MACE-MPA-0 (machine-learned potential) predicts that trigonal MgZn2O3 in P3m1, no. 156 (at 2 gigapascals) has a volume of 12 Å³/atom.
PW91 predicts that Pb2ZrTiO6 in Pmm2 (remark: doubtful) has a mean electron effective mass of 1.14 m_e.
PBEsol predicts that WMoC2 in Pmm2 (+2.25% shear strain between [100] and [010]) has a mean distance to the nearest neighbour of 2.167 Å, a shortest distance from Mo to its first shell of neighbours of 2.168 Å and a longest distance from Mo to its first shell of neighbours of 2.210 Å.
WC gives monoclinic In5GaP3As3 in Cm, no. 8 (remark: doubtful: it includes the strain energy of another functional's geometry) a formation energy of -0.2 eV/atom.
PBEsol gives cubic Na3As in Fm-3m, no. 225 (uniaxial ε_[110] = -1.5%, ε_⊥ = 0) a lowest optical phonon at the zone centre (negative if imaginary) of 89.56 cm⁻¹.
PBEsol gives CrSi in P63/mmc (spins ferromagnetic) a density of states within about 0.4 eV of the Fermi level of 0.771 states/eV per atom, a spin polarisation near the Fermi level of 36.36 % and a largest spin moment on one atom of 1.784 μB.
PBEsol predicts that monoclinic CoNiGeS4 in Cm, no. 8 has a formation energy of -0.4 eV/atom.
SevenNet-0 (machine-learned potential) gives MnVAs2Br2 in Pm (at 1 GPa) (remark: doubtful: it relaxed to a cell whose proportions differ from the given one's by over 8%) a volume of 20 Å³/atom.
PBEsol gives trigonal ordered In0.5Ga0.5P in P3m1, no. 156 (ε_[11-20] = +2%, uniaxial) a theoretical smallest direct gap of 0.506 eV. In experiments on unstrained In0.5Ga0.5P (alloy, F-43m), the band gap is 1.9 eV (298 K, direct, random alloy (disordered Ga/In)).
PBE predicts that monoclinic ordered PdNiGe0.5Si1.5 in Pm, no. 6 ((001) biaxial strain, ε = +1%) has a density of states within about 0.2 eV of the Fermi level of 0.317 states/eV per atom.
PET-OMat-S (machine-learned potential) gives orthorhombic RuCuBC in Amm2, no. 38 a lowest optical phonon at the zone centre (negative if imaginary) of 138.7 cm⁻¹.
PBEsol predicts that AlTaO4 in P-4m2 (remark: doubtful) has a mean electron effective mass of 0.79 m_e.